Calculated properties

We ran r²SCAN on AuIrSe₄ [P2/m] and found that its B0 is 54 GPa.

When ScZr₄Te₈ [C2/m] is calculated with r²SCAN, the B0 is 43 GPa.

We ran r2SCAN+rVV10 on LaAg2Sb2 [Cmcm] and found that its B0 is 71 GPa.

We ran r²SCAN on Zn2Sn2SbP3 [C2] and found that its B0 is 65 GPa.

We ran r²SCAN on MnCoGa [I4mm] and found that its B0 is 157 GPa.

When magnesium dimolybdate (MgMo₂O₇) [P2/c] is calculated with r2SCAN+U, the B0 is 41 GPa.

When ThMn₂Ge₂ [I4/mmm] is calculated with r²SCAN, the B0 is 98 GPa.

We ran r2SCAN+rVV10 on Bi₂ZnO₄ [C2/m] and found that its B0 is 71 GPa.